crystal; space group; theory; remark; enthalpy of mixing ΔH_mix from the R-3m end members KGaH and RbGaH [meV atom⁻¹]
RbKGa2H2; Cm; HSE12; doubtful: it includes the strain energy of another functional's geometry; 2.073
monoclinic Ga4H4K3Rb; Pm, monoclinic; r2SCAN meta-GGA; -; 2.101